Simulation summary

Formula & System & Theory & Remark & Distance of closest approach between the projectile and any H atom [Å] & Distance of closest approach between the projectile and any Si atom [Å] & Maximum recoil energy of any Si target atom [eV] & Maximum recoil energy of any H target atom [eV] \\
\hline
Si(100)-2×1 fully covered by H-Si-Si-H dimers & one impact of a neutral 25 eV Ne atom, normal-incidence trajectory, lateral offset 1.92 Å from Si (1.2 Å below top) and 0.14 Å from Si (2.5 Å below top), T = 0 K & r2SCAN molecular dynamics & one trajectory, not a mean & 2.45 & 1.22 & 14.22 & 0.11 \\